Simulation summary

- orthorhombic AgNi$_5$ (space group Pmmm): HSEsol (remark: doubtful: the cell isn't fully relaxed) calculated energy band gap 0.0 eV
- orthorhombic ordered Ta$_{0.5}$Nb$_{0.5}$RhPtZn (space group C222): GGA-PBEsol lowest zone-center optical phonon frequency (negative if imaginary) 83.79 cm⁻¹
- orthorhombic ZrNbV$_2$N$_4$ (space group Pmm2): PET-OMat-S (machine-learned potential) ΔE$_f$ -1.2 eV atom⁻¹
- BaSrCaTeO6 (space group Cm): HSE calculated energy band gap 5.3 eV